Computed values

When K3SiTe3 (C2/m) is calculated with DFT-HSE06, the calculated electronic band gap is 2.64 eV.